1. sapphire (Al2O3), V_O, charge -1, spin 1/2, about C1 symmetry, nucleus: O with 4 Al at 1.84 to 1.95 Å, 3.15 Å from the atom with the most spin: DD-PBE0 on HSE06 geometries (remark: this charge is never the stable one) isotropic ¹⁷O hyperfine constant A_iso -25.3 MHz, b(¹⁷O) in A∥ = a + 2b -2.31 MHz, ¹⁷O quadrupole coupling constant 1.80 MHz, integrated spin magnetization in the atom's Voronoi volume 0.022 electrons
2. α-quartz SiO2 (P3_221, trigonal), P_Si-V_O associate, charge 0, spin 1/2, about C1 symmetry, nucleus: O with 2 Si at 1.61 to 1.64 Å, 1.64 Å from the atom with the most spin, the higher in isotropic coupling's size of 2 such: PBEsol on HSE06 geometries isotropic ¹⁷O hyperfine constant A_iso -47.2 MHz, b(¹⁷O) in A∥ = a + 2b -12.3 MHz, ¹⁷O quadrupole coupling constant -4.35 MHz, integrated spin magnetization in the atom's Voronoi volume 0.078 electrons
3. monoclinic HfO2 (P21/c), Ru on Hf's site, charge +1, spin 3/2, about C1 symmetry, nucleus: O with 1 Ru at 2.06 Å and 3 Hf at 2.20 to 2.43 Å, 2.06 Å from the atom with the most spin: DD-PBE0 on HSE06 geometries isotropic ¹⁷O hyperfine constant A_iso -3.86 MHz, b(¹⁷O) in A∥ = a + 2b 3.17 MHz, ¹⁷O quadrupole coupling constant -3.75 MHz, integrated spin magnetization in the atom's Voronoi volume 0.097 electrons
4. monoclinic hafnium zirconium oxide (HfZrO4) (Pc, monoclinic), O_i, polar orthorhombic phase, Hf and Zr in alternate (001) planes, charge -1, spin 1/2, about C1 symmetry, nucleus: O with 2 Hf at 2.06 to 2.15 Å and 1 Zr at 2.09 Å, 2.51 Å from the atom with the most spin: PBEsol on HSE06 geometries (remark: this charge is never the stable one) isotropic ¹⁷O hyperfine constant A_iso -3.88 MHz, b(¹⁷O) in A∥ = a + 2b -6.01 MHz, ¹⁷O quadrupole coupling constant 1.45 MHz, integrated spin magnetization in the atom's Voronoi volume 0.036 electrons
5. rutile (TiO2), V_Ti, charge -3, spin 1/2, about C1 symmetry, nucleus: O with 2 Ti at 1.98 to 1.99 Å, with the most spin: PBEsol on HSE06 geometries (remark: this charge is never the stable one) isotropic ¹⁷O hyperfine constant A_iso -19.7 MHz, b(¹⁷O) in A∥ = a + 2b -87.8 MHz, ¹⁷O quadrupole coupling constant -9.24 MHz, integrated spin magnetization in the atom's Voronoi volume 0.619 electrons
6. orthorhombic Si2N2O (Cmc2_1, orthorhombic), V_O, charge +1, spin 1/2, about Cs symmetry, nucleus: O with 2 Si at 1.62 to 1.63 Å, 3.68 Å from the atom with the most spin, mean of 2 alike: r²SCAN on HSE06 geometries (remark: this charge is never the stable one; in a test radical the isotropic part was over 25% off the all-electron value) isotropic ¹⁷O hyperfine constant A_iso -3.48 MHz, b(¹⁷O) in A∥ = a + 2b -0.46 MHz
7. zincite (ZnO), Ni_Zn, charge +1, spin 3/2, about C3v symmetry, nucleus: O with 4 Zn at 1.96 to 1.98 Å, 4.94 Å from the atom with the most spin, mean of 3 alike: PBEsol on HSE06 geometries isotropic ¹⁷O hyperfine constant A_iso -0.60 MHz, b(¹⁷O) in A∥ = a + 2b -0.50 MHz, ¹⁷O quadrupole coupling constant -0.35 MHz, integrated spin magnetization in the atom's Voronoi volume 0.008 electrons
8. monoclinic indium gallium zinc oxide (InGaZnO4) (P2/m, monoclinic), F_i, Ga and Zn ordered in rows, charge 0, spin 1/2, about Cs symmetry, nucleus: O with 1 Ga at 1.90 Å and 2 Zn at 1.99 Å, 2.22 Å from the atom with the most spin: HSE06 hybrid DFT isotropic ¹⁷O hyperfine constant A_iso -66.0 MHz, b(¹⁷O) in A∥ = a + 2b -66.7 MHz, ¹⁷O quadrupole coupling constant -5.20 MHz, η 0.12, integrated spin magnetization in the atom's Voronoi volume 0.400 electrons, s contribution to the site's PAW-sphere spin magnetisation 0.011 electrons
9. hexagonal La2O3 (P-3m1, trigonal), N_O-V_La associate, charge +1, spin 1/2, on the O site with 4 La at a mean 2.39 Å, about C1 symmetry, nucleus: O with 1 N at 1.36 Å and 3 La at 2.59 to 2.67 Å, 1.36 Å from the atom with the most spin: r²SCAN on HSE06 geometries (remark: in a test radical the isotropic part was over 25% off the all-electron value) isotropic ¹⁷O hyperfine constant A_iso -27.3 MHz, b(¹⁷O) in A∥ = a + 2b -28.7 MHz
10. antiferrodistortive SrTiO3, Mg_Ti, charge -1, spin 1/2, about C1 symmetry, nucleus: O with 2 Ti at 1.88 to 2.03 Å and 2 Sr at 2.63 to 2.66 Å, 2.77 Å from the atom with the most spin: PBEsol on HSE06 geometries (remark: this charge is never the stable one; some of the distortion may be the host's own) isotropic ¹⁷O hyperfine constant A_iso -1.27 MHz, b(¹⁷O) in A∥ = a + 2b -4.99 MHz, ¹⁷O quadrupole coupling constant -0.95 MHz, integrated spin magnetization in the atom's Voronoi volume 0.030 electrons
11. beta-Ga2O3 (C2/m, monoclinic), V_O, charge +1, spin 1/2, on the O site with 3 Ga at a mean 1.91 Å, about Cs symmetry, nucleus: O with 3 Ga at 1.84 to 1.96 Å, 3.55 Å from the atom with the most spin, mean of 2 alike: HSE06 hybrid DFT (remark: this charge is never the stable one) isotropic ¹⁷O hyperfine constant A_iso -11.3 MHz, b(¹⁷O) in A∥ = a + 2b -1.90 MHz, ¹⁷O quadrupole coupling constant 5.73 MHz, η 0.32, integrated spin magnetization in the atom's Voronoi volume 0.015 electrons, s contribution to the site's PAW-sphere spin magnetisation 0.001 electrons
12. monoclinic ZrO2 (P2_1/c, monoclinic), Si_Zr, charge -1, spin 1/2, about C1 symmetry, nucleus: O with 3 Zr at 2.08 to 2.18 Å, 2.69 Å from the atom with the most spin: HSE06 hybrid DFT isotropic ¹⁷O hyperfine constant A_iso -25.3 MHz, b(¹⁷O) in A∥ = a + 2b -3.49 MHz, ¹⁷O quadrupole coupling constant 0.90 MHz, η 0.48, integrated spin magnetization in the atom's Voronoi volume 0.038 electrons, s contribution to the site's PAW-sphere spin magnetisation 0.003 electrons
13. bixbyite In2O3 (Ia-3, cubic), Zn_In-V_In associate, charge -1, spin 1/2, on the In site with 6 O at a mean 2.18 Å and the In site with 6 O at a mean 2.19 Å, about C1 symmetry, nucleus: O with 1 O at 1.31 Å and 1 In at 2.47 Å, with the most spin: r²SCAN on HSE06 geometries (remark: in a test radical the isotropic part was over 25% off the all-electron value) isotropic ¹⁷O hyperfine constant A_iso -76.7 MHz, b(¹⁷O) in A∥ = a + 2b -92.3 MHz